Simulation summary

| crystal | case | theory | remark | ¹¹⁵In C_Q [MHz] | quadrupolar asymmetry parameter ηQ |
|---|---|---|---|---|---|
| a-InGaZnO4 cooled at a rate of 270 × 10¹² K/s | In atom (with a share of the trapped electrons; neighbours O at 2.11, 2.14, 2.16 and 2.19 Å; nearest metal In at 2.85 Å; 4.11 Å from the defect) at interstitial H (charge -1; as a hydroxyl; nearest metals Ga at 2.2 Å, In at 2.6 Å, In at 2.6 Å, Zn at 2.9 Å and In at 3.4 Å) | HSE06 on r2SCAN geometries | such values missed their lab check, which had only other elements; a learned potential made the glass; it may ionize in a larger cell; metals trap two of the electrons, and in HSE06 such forms are almost never as stable as charge +1 | 185 | 0.27 |